At the HSE06 level, a nanosheet of S2Ti shows a calculated direct gap Eg,dir of 1.161 eV.